Computed values

CH₃NH(a) → CH₂NH(a) + H(a) step on the C49-TiSi₂(021) slab terminated by Si (bulk cell with a < c < b); harmonic transition-state theory on rev-vdW-DF2 (remark: this method missed its lab check on barriers); log10(k_1/s⁻¹), forward step, T = 200 °C -1.3; log10(k_1/s⁻¹), forward step, T = 300 °C 1.2; log10(k_1/s⁻¹), forward step, T = 400 °C 2.9
surface reaction CH₃NC(CH₃)NCH₂* → CH₂NC(CH₃)NCH₂* + H* on the Ni-terminated δ-Ni₂Si(100) surface (axes b < a < c); harmonic transition-state theory on r2SCAN+rVV10//rev-vdW-DF2 (remark: the same calculation in rev-vdW-DF2 missed its lab check on barriers); log10(k_1/s⁻¹), forward step, T = 200 °C 1.6; log10(k_1/s⁻¹), forward step, T = 300 °C 3.4; log10(k_1/s⁻¹), forward step, T = 400 °C 4.7; log10 k_b (s⁻¹ per site, unit coverages) at 300 °C 8.5; log10 of the reaction probability per incident gas molecule at 300 °C 0.0
elementary step SiHCl₂* + * → SiHCl* + Cl* on NiSi₂(111) with Si termination; harmonic transition-state theory on rev-vdW-DF2 (remark: this method missed its lab check on barriers); log10(k_1/s⁻¹), forward step, T = 200 °C 4.9; log10(k_1/s⁻¹), forward step, T = 300 °C 6.2; log10(k_1/s⁻¹), forward step, T = 400 °C 7.1; log10 k_b (s⁻¹ per site, unit coverages) at 300 °C 5.6
conversion of NH₃* + F* to NH₂* + HF* on the Si-terminated (011) slab of RhSi in the MnP structure (unit cell with b < a < c); harmonic transition-state theory on rev-vdW-DF2 (remark: this method missed its lab check on barriers; the saddle is mainly another motion than the bond's breaking); base-10 logarithm of the per-site forward rate constant in s⁻¹ at 200 °C and unit coverages -1.7; base-10 logarithm of the per-site forward rate constant in s⁻¹ at 300 °C and unit coverages 0.8; base-10 logarithm of the per-site forward rate constant in s⁻¹ at 400 °C and unit coverages 2.5; log10 k_b (s⁻¹ per site, unit coverages) at 300 °C 12.0
*CH₃CH → *CH₃C + *H over Ru(101̄1); harmonic transition-state theory on RPBE//rev-vdW-DF2; log10(k_1/s⁻¹), forward step, T = 200 °C 12.8; log10(k_1/s⁻¹), forward step, T = 300 °C 12.9; log10(k_1/s⁻¹), forward step, T = 400 °C 13.0; log10 k_b (s⁻¹ per site, unit coverages) at 300 °C 5.1
the reaction cyclo[CH2CH2CH2CHCH]* → cyclo[CH2CH2CHCHCH]* + H* on Sc/Si-terminated ScSi(010) (axes c < a < b); harmonic transition-state theory on optB88-vdW//rev-vdW-DF2 (remark: the same calculation in rev-vdW-DF2 missed its lab check on barriers; the program warned about an electronic state); log10(k_1/s⁻¹), forward step, T = 200 °C 6.9; log10(k_1/s⁻¹), forward step, T = 300 °C 8.0; log10(k_1/s⁻¹), forward step, T = 400 °C 8.7; log10 k_b (s⁻¹ per site, unit coverages) at 300 °C 3.8; log10 of the reaction probability per incident gas molecule at 300 °C -0.9
the reaction Al(N(CH3)2)2(acac)* → Al(N(CH3)2)(acac)* + N(CH3)2* on Al-terminated θ-CuAl2(001), acac: acetylacetonate; harmonic transition-state theory on rev-vdW-DF2 (remark: this method missed its lab check on barriers); log10(k_1/s⁻¹), forward step, T = 200 °C 1.7; log10(k_1/s⁻¹), forward step, T = 300 °C 3.8; log10(k_1/s⁻¹), forward step, T = 400 °C 5.3; log10 k_b (s⁻¹ per site, unit coverages) at 300 °C 3.0; log10 of the reaction probability per incident gas molecule at 300 °C 0.0
H₂* → 2 H* on Si-terminated IrSi(011) (b < a < c setting); harmonic transition-state theory on RPBE//rev-vdW-DF2 (remark: the saddle is mainly another motion than the bond's breaking); log10(k_1/s⁻¹), forward step, T = 200 °C 5.3; log10(k_1/s⁻¹), forward step, T = 300 °C 6.2; log10(k_1/s⁻¹), forward step, T = 400 °C 6.9; log10 k_b (s⁻¹ per site, unit coverages) at 300 °C 5.0; log10 of the reaction probability per incident gas molecule at 300 °C -6.2
the reaction ScCp2Cl* + AlCl3* → ScCp2* + AlCl4* on Al/Sc-terminated Al3Sc(111); harmonic transition-state theory on RPBE//rev-vdW-DF2 (remark: further bonds break past the saddle); base-10 logarithm of the per-site forward rate constant in s⁻¹ at 200 °C and unit coverages 2.9; base-10 logarithm of the per-site forward rate constant in s⁻¹ at 300 °C and unit coverages 4.6; base-10 logarithm of the per-site forward rate constant in s⁻¹ at 400 °C and unit coverages 5.7; log10 k_b (s⁻¹ per site, unit coverages) at 300 °C 12.8
*SiHCl₂ → *SiCl₂ + *H over Mo(321); harmonic transition-state theory on optB88-vdW//rev-vdW-DF2 (remark: the same calculation in rev-vdW-DF2 missed its lab check on barriers; a reactant or product has no intact minimum; further bonds break past the saddle); log10(k_1/s⁻¹), forward step, T = 200 °C 12.3; log10(k_1/s⁻¹), forward step, T = 300 °C 12.5; log10(k_1/s⁻¹), forward step, T = 400 °C 12.6
the reaction Ni(EtCp)* + H* → Ni* + EtCpH* on Al/Ni-terminated NiAl(110), EtCpH: 1-ethylcyclopentadiene; harmonic transition-state theory on rev-vdW-DF2 (remark: this method missed its lab check on barriers; only an estimate, as no saddle converged); base-10 logarithm of the per-site forward rate constant in s⁻¹ at 200 °C and unit coverages -10.4; base-10 logarithm of the per-site forward rate constant in s⁻¹ at 300 °C and unit coverages -6.4; base-10 logarithm of the per-site forward rate constant in s⁻¹ at 400 °C and unit coverages -3.6; log10 k_b (s⁻¹ per site, unit coverages) at 300 °C 8.8
elementary step CH₃OH* + * → CH₂OH* + H* on RuAl(100) with Al termination; harmonic transition-state theory on r2SCAN+rVV10//rev-vdW-DF2 (remark: the same calculation in rev-vdW-DF2 missed its lab check on barriers); log10(k_1/s⁻¹), forward step, T = 200 °C -2.2; log10(k_1/s⁻¹), forward step, T = 300 °C 0.3; log10(k_1/s⁻¹), forward step, T = 400 °C 2.1; log10 k_b (s⁻¹ per site, unit coverages) at 300 °C 1.3; log10 of the reaction probability per incident gas molecule at 300 °C -8.8